Computed values

With PBE0-D3(BJ)//ωB97X-D3(BJ), we obtain for the process MoCl₄Br(g) + e⁻ → MoCl₃Br(g) + Cl⁺(g) + 2e⁻ (remark: not checked against measurements) a thermochemical threshold at 0 K of 14.84 eV.

With r2SCAN-D4//ωB97X-D3(BJ), we obtain for the HfCl(OH) + Cl⁻ channel of DEA to gaseous HfCl₂(OH) (remark: not checked against measurements; the spin-orbit correction may lower a closed shell slightly too much) a thermochemical threshold at 0 K of 1.86 eV.

With ωB97M-V//ωB97X-D3(BJ), we obtain for the gas-phase dissociative ionization e⁻ + InMe2(StBu) → InMe2 + StBu⁺ (rearranged) + 2 e⁻ (remark: not checked against measurements) a thermochemical threshold at 0 K of 9.53 eV.

Calculations on the gas-phase EI fragmentation pathway B(SH)₃ + e⁻ → [B(SH)₂]⁺ + SH + 2e⁻ with ωB97M-V//ωB97X-D3(BJ) (remark: not checked against measurements) yield a thermochemical threshold at 0 K of 11.16 eV.

With CCSD(T)//ωB97X-D3(BJ), we obtain for the gas-phase dissociative ionization e⁻ + Ga(O)Me → GaMe⁺ + O + 2 e⁻ (remark: not checked against measurements) a thermochemical threshold at 0 K of 12.33 eV.

With ωB97M-V//ωB97X-D3(BJ), we obtain for the gas-phase dissociative electron attachment e⁻ + InMe2(OiPr) → InMe(OiPr) + CH3⁻ (remark: not checked against measurements) a thermochemical threshold at 0 K of 2.62 eV.

With r2SCAN-D4//ωB97X-D3(BJ), we obtain for the gas-phase dissociative electron attachment e⁻ + ZrCl3(NHtBu) → ZrCl3 + NHtBu⁻ (remark: not checked against measurements) a thermochemical threshold at 0 K of 3.37 eV.

With B2GP-PLYP-D3(BJ)//ωB97X-D3(BJ), we obtain for the gas-phase ion-pair formation e⁻ + Ir(MeCp)(CO)2 → Ir(CO)2⁻ + MeCp⁺ + e⁻ (remark: not checked against measurements; a ground state's spin is unsure) a thermochemical threshold at 0 K of 9.90 eV.

With r2SCAN-D4//ωB97X-D3(BJ), we obtain for the gas-phase dissociative ionization e⁻ + AlMe(O2CH) → AlMe + O2CH⁺ (rearranged) + 2 e⁻ (remark: not checked against measurements) a thermochemical threshold at 0 K of 12.05 eV.

Calculations on the gas-phase dissociative electron attachment e⁻ + Co(MeCp)(CO)2 → Co(CO)2 + MeCp⁻ with PBE0-D3(BJ)//ωB97X-D3(BJ) (remark: not checked against measurements) yield a thermochemical threshold at 0 K of 1.80 eV.

Calculations on the gas-phase dissociative ionization e⁻ + SiH2(vinyl) → SiH(vinyl) + H⁺ + 2 e⁻ with B2GP-PLYP-D3(BJ)//ωB97X-D3(BJ) (remark: not checked against measurements) yield a thermochemical threshold at 0 K of 16.38 eV.

With PBE0-D3(BJ)//ωB97X-D3(BJ), we obtain for the gas-phase dissociative electron attachment e⁻ + Ir(cod) → Ir⁻ + cod (cod: 1,5-cyclooctadiene) (remark: not checked against measurements) a thermochemical threshold at 0 K of 1.89 eV.

Calculations on the process SF₃Cl(g) + e⁻ → SF₂Cl(g) + F⁺(g) + 2e⁻ with r2SCAN-D4//ωB97X-D3(BJ) (remark: not checked against measurements) yield a thermochemical threshold at 0 K of 21.18 eV.

With CCSD(T)//ωB97X-D3(BJ), we obtain for the gas-phase dissociative electron attachment e⁻ + SiMe(NEt2) → Si(NEt2) + CH3⁻ (remark: not checked against measurements) a thermochemical threshold at 0 K of 3.02 eV.

Calculations on the gas-phase dissociative ionization e⁻ + NHSiMe3 → (CH3)2SiNH + CH3⁺ + 2 e⁻ (parent molecule: trimethylsilylaminyl radical) with CCSD(T)//ωB97X-D3(BJ) (remark: not checked against measurements) yield a thermochemical threshold at 0 K of 11.55 eV.

Calculations on the gas-phase dissociative ionization e⁻ + MoPhF5 → MoF5⁺ + Ph + 2 e⁻ with ωB97M-V//ωB97X-D3(BJ) (remark: not checked against measurements) yield a thermochemical threshold at 0 K of 11.55 eV.

Calculations on the gas-phase ion-pair formation e⁻ + Hf(OiPr)4 → Hf(OiPr)3⁺ + OiPr⁻ + e⁻ with ωB97M-V//ωB97X-D3(BJ) (remark: not checked against measurements) yield a thermochemical threshold at 0 K of 9.16 eV.

With ωB97M-V//ωB97X-D3(BJ), we obtain for the gas-phase ion-pair formation e⁻ + Se(NH2)(NEtMe) → Se(NEtMe)⁺ + NH2⁻ + e⁻ (remark: not checked against measurements) a thermochemical threshold at 0 K of 9.16 eV.

Calculations on the gas-phase dissociative ionization e⁻ + Me2O → OCH3⁺ (rearranged) + CH3 + 2 e⁻ (parent molecule: dimethyl ether) with B2GP-PLYP-D3(BJ)//ωB97X-D3(BJ) (remark: this method's mean absolute error is over its lab check's limit) yield a thermochemical threshold at 0 K of 10.62 eV.

With PBE0-D3(BJ)//ωB97X-D3(BJ), we obtain for the gas-phase dissociative electron attachment e⁻ + MoSF4 → MoSF3 + F⁻ (remark: not checked against measurements) a thermochemical threshold at 0 K of 1.08 eV.

With r2SCAN-D4//ωB97X-D3(BJ), we obtain for the gas-phase ion-pair formation e⁻ + PMe2(NHMe) → PMe2⁻ + NHMe⁺ (rearranged) + e⁻ (remark: not checked against measurements) a thermochemical threshold at 0 K of 8.62 eV.

Calculations on the gas-phase dissociative electron attachment e⁻ + CoBr(CO)2 → Co(CO)2 + Br⁻ with B2GP-PLYP-D3(BJ)//ωB97X-D3(BJ) (remark: not checked against measurements; the double hybrid and the other functionals disagree; spin-contaminated) yield a thermochemical threshold at 0 K of -0.77 eV.

Calculations on the gas-phase dissociative ionization e⁻ + BBr3(NCMe) → BBr2(NCMe) + Br⁺ + 2 e⁻ (NCMe: acetonitrile) with CCSD(T)//ωB97X-D3(BJ) (remark: not checked against measurements) yield a thermochemical threshold at 0 K of 14.68 eV.

With r2SCAN-D4//ωB97X-D3(BJ), we obtain for the gas-phase dissociative electron attachment e⁻ + Fe(CO)3(NMe3) → Fe(CO)3⁻ + NMe3 (remark: not checked against measurements; a ground state's spin is unsure) a thermochemical threshold at 0 K of -0.42 eV.

Calculations on the process CuI₂(g) + e⁻ → CuI(g) + I⁺(g) + 2e⁻ with B2GP-PLYP-D3(BJ)//ωB97X-D3(BJ) (remark: not checked against measurements; the double hybrid and the other functionals disagree) yield a thermochemical threshold at 0 K of 10.97 eV.

Calculations on the gas-phase DI channel e⁻ + BBr₂(SH) → 2e⁻ + BBr(SH)⁺ + Br with CCSD(T)//ωB97X-D3(BJ) (remark: not checked against measurements) yield a thermochemical threshold at 0 K of 11.30 eV.

Calculations on the polar dissociation of an isolated Re(OH)₂ molecule to Re(OH)⁺ and OH⁻ by electron impact with B2GP-PLYP-D3(BJ)//ωB97X-D3(BJ) (remark: not checked against measurements; includes a large, rough spin-orbit shift; a ground state's spin is unsure) yield a thermochemical threshold at 0 K of 10.65 eV.

Calculations on the gas-phase dissociative electron attachment e⁻ + Ir(allyl)(CO)3 → Ir(CO)3⁻ + allyl with PBE0-D3(BJ)//ωB97X-D3(BJ) (remark: not checked against measurements) yield a thermochemical threshold at 0 K of 0.20 eV.

Calculations on the polar dissociation of an isolated PbCl₃ molecule to PbCl₂⁺ and Cl⁻ by electron impact with PBE0-D3(BJ)//ωB97X-D3(BJ) (remark: not checked against measurements) yield a thermochemical threshold at 0 K of 7.51 eV.

With ωB97M-V//ωB97X-D3(BJ), we obtain for the polar dissociation of an isolated SiHClBr₂ molecule to SiHClBr⁺ and Br⁻ by electron impact (remark: not checked against measurements) a thermochemical threshold at 0 K of 8.29 eV.

With r2SCAN-D4//ωB97X-D3(BJ), we obtain for Cl atom elimination from MoFCl₅ upon gas-phase electron capture to leave the MoFCl₄⁻ anion (remark: not checked against measurements) a thermochemical threshold at 0 K of -1.97 eV.

With ωB97M-V//ωB97X-D3(BJ), we obtain for the gas-phase dissociative electron attachment e⁻ + NbF3 → NbF2 + F⁻ (remark: not checked against measurements; a ground state's spin is unsure) a thermochemical threshold at 0 K of 2.39 eV.